DFT results

Q: What does hybrid DFT (HSE06) give for an O vacancy near the interface of orthorhombic Hf0.5Zr0.5O2(100) on amorphous SiO2 (o-Hf0.5Zr0.5O2, 0.4 Å from interface 2, 1×Hf + 1×Zr coordination) (remark: one site in one model; this method missed its lab check; includes rebonding)?
A: The mass-weighted atomic displacement on charge capture or emission, ΔQ (+2/0) is 16.4 amu^½ Å.

Q: What does rev-vdW-DF2 give for CH3CH(CH3)OH on the silicon-terminated (021) surface of C49-phase TiSi2 (lattice parameters a < c < b) (remark: this method missed its lab check)?
A: The chemisorption or physisorption energy (negative if bound) is -0.65 eV and the formation energy relative to CH4(g), H2O(g) and H2(g) is 1.48 eV.

Task: estimate the HSE06 on r2SCAN+rVV10 geometries result for RP Sr4Ti3O10 ((001)-oriented film under +0.5% biaxial strain, space group I4/mmm) (remark: not checked against measurements).
Answer: computed E_gap 3.4 eV

Q: What does ωB97X-D3(BJ) give for gaseous ZrMeCl⁺ (doublet, cation of: chloro(methyl)zirconium)?
A: The Zr partial atomic charge (Hirshfeld) is 1.07 e, the sum of Hirshfeld atomic charges over the CH3 ligand is -0.02 e, the Cl partial atomic charge (Hirshfeld) is -0.05 e, the net Hirshfeld spin population at the Zr site is 0.97, the CH3 spin population (Hirshfeld) is 0.02 and the net Hirshfeld spin population at the Cl site is 0.01.

Task: estimate the r2SCAN+rVV10 result for dichlorobis(cyclopentadienyl)hafnium adsorbed on a full inhibitor layer of butanethiol (bound by BuSH → C4H9* + S* + ½ H2; 2.7 per nm²) on pristine W(110) (in-plane cell area 1.48 nm²) (remark: not checked against measurements).
Answer: E_ads of the molecule (negative = bound) -0.90 eV

Q: What does scalar-relativistic CCSD(T) give for the isolated neutral Sc–Pd diatomic system (lowest state identified, atoms colliding head-on, vs. initial relative kinetic energy) (remark: not checked against measurements)?
A: The r_min at 1 eV is 1.681 angstrom, the r_min at 3 eV is 1.608 angstrom, the r_min at 10 eV is 1.459 angstrom, the r_min at 30 eV is 1.269 angstrom, the r_min at 100 eV is 1.025 angstrom and the r_min at 300 eV is 0.807 angstrom.

Q: What does DFT (LDA) give for the 8-formula-unit anatase TiO2 supercell with 5 Hf substituted for Ti (SQS, no configurational averaging, zero-stress cell, space group: P2, axes: ideal anatase, a ≤ b, single domain, strain-clamped, 0 K) (remark: the same calculation in r2SCAN+rVV10 missed its lab check)?
A: The lowest principal value of the static dielectric constant κ is 16.2, the intermediate principal static relative permittivity is 21.6 and the largest principal component of the total (electronic + ionic) static dielectric tensor is 22.7.

Q: What does LAK on r2SCAN geometries give for an O atom (bonded to 2 Ga and 2 Zn; 3.03 Å from the defect) at an O vacancy holding one H (charge -1; as H on metal; the missing O was bonded to 2 Ga and 1 Zn; nearest metals Ga at 1.6 Å, Ga at 1.7 Å, Zn at 2.1 Å, Zn at 2.6 Å and Zn at 3.5 Å) in a-Ga-Zn-O (cation ratio Ga:Zn = 1:2) (remark: such values missed their lab check; a learned potential made the glass; metals trap two of the electrons, and in HSE06 such forms are almost never as stable as charge +1; the sign means little, as η is near 1)?
A: The ¹⁷O quadrupole coupling C_Q (eQV_zz/h) is 1.26 MHz.

Q: What does HISS give for near-interface oxygen vacancy in a-SiO2/a-InGaZnO4 (6.4 Å from interface 1 in a-InGaZnO4, coordinated by 1 Ga, 1 In and 1 Zn) (remark: one site in one model; shallow levels aren't counted; a nearby site is lower; a lower state of another sort isn't counted; a lower structure may be missing)?
A: The equilibrium charge state for EF = E_VBM of a-InGaZnO4 is 2 e and the stable charge state at the CBM of amorphous InGaZnO4 is 0.00 e.

Task: estimate the ωB97M(2) with measured sublimation enthalpies and rev-vdW-DF2's formation energy of the solid result for the reaction 3 MoBr4(g) + 7 SiHCl3(g) + H2(g) → Mo3Si(s) + 6 SiBr2Cl2(g) + 9 HCl(g) (remark: the same calculation in ωB97M-V missed its lab check).
Answer: ΔH_rxn(298 K) -2.61 eV

Task: estimate the r2SCAN + T-matrix and Boltzmann transport result for gallium-site lithium (Li_Ga) in cubic GaAs (1E20 defects/cc, defect charge -2, free-carrier scattering off) (remark: this method missed its lab check on dopants that give free carriers; the defect's scattering is probably a little low; the change in the bonds probably reaches beyond the atoms calculated).
Answer: LTC at 300 K with a 20 nm boundary MFP 5.48 W/(m·K), LTC at 300 K with a 100 nm boundary MFP 10.2 W/(m·K) and LTC at 300 K with a 1000 nm boundary MFP 16.9 W/(m·K)

Task: estimate the transition-state theory on r2SCAN+rVV10 result for the reaction Ti-O + H2O → Ti-OH + H-O of one molecule with one Ti-O bond in vitreous SrTiO3 (one representative bond, r = 1.83 Å, attacked atom Ti (neighbors O ×5), leaving atom O (neighbors Ti ×2, Sr ×2, angles to the bond 90°/94°/129°)) (remark: not checked against measurements; a learned potential made the glass; other bonds change too; may be several orders of magnitude too high; the search is unsure in glasses with a metal; the attacked bond doesn't fully break; no tunnelling or back reaction).
Answer: reaction rate per bond at 25 °C in equilibrium with a gas reservoir at 1 bar (log10 of the value in s⁻¹) -7.9

Task: estimate the hybrid DFT (HSE06) result for a missing Ge atom in free-standing puckered monolayer GeS (remark: such sites, shapes and spins missed their lab check).
Answer: total spin magnetization for charge state +2 0.0 Bohr magnetons, total spin magnetization for charge state +1 1 Bohr magnetons, total spin magnetization for charge state 0 0.0 Bohr magnetons, total spin magnetization for charge state -1 1 Bohr magnetons and total spin magnetization for charge state -2 0.0 Bohr magnetons

Task: estimate the PBEsol ΔSCF on r2SCAN+rVV10 geometries result for a surface Rh atom (bonded to 9 Rh, and to Si of the adsorbate; level with the adsorbate-free surface's top heavy atom; one of 2 alike) beside reacted Si2Cl6 (split into 2 × Cl2Si (on Rh) and 2 × Cl (on Rh)) on bare Rh(111) surface (adsorbate coverage of 1.01 per nm²) (remark: its lab check passed, but had no case like this; other products may be lower).
Answer: Rh 3d5/2 XPS peak position on a Fermi-referenced binding-energy scale calibrated with one measured line 306.98 eV and Rh 3d5/2 core-level shift with respect to the substrate line -0.23 eV

Task: estimate the transition-state theory on optB88-vdW//r2SCAN+rVV10 result for the reaction Mo(PhEt)2 → Mo(PhEt)* + PhEt (Mo(PhEt)2 = bis(ethylbenzene)molybdenum) at a full inhibitor layer of butanal (bound by butanal → C4H8O*; 0.9 per nm²) on amorphous Si3N4 with 4.3 NH2 and 4.3 NH per nm² (1.16 nm² cell, gas at 10 Pa) (remark: not checked against measurements; crowded by its periodic images; from a constrained structure, not a true saddle; its edge-sharing tetrahedra may be unusually reactive; one patch of a glass that a learned potential made; the separated products may be too high; the slab has a lower form; with estimated vibrations).
Answer: log10 of net reaction events per site per second at 150 °C, disregarding competing reactions -11.2, log10 of net reaction events per site per second at 250 °C, disregarding competing reactions -7.7 and log10 of net reaction events per site per second at 350 °C, disregarding competing reactions -6.0

Task: estimate the DFT (r2SCAN) result for Cl at the Σ11 (332)[1-10] symmetric tilt grain boundary in bcc Mo (substituting on the most open Mo site, one solute atom per 0.93 nm²) (remark: this method missed its lab check).
Answer: segregation energy relative to a substitutional site in bulk Mo (negative = favorable segregation) -1.45 eV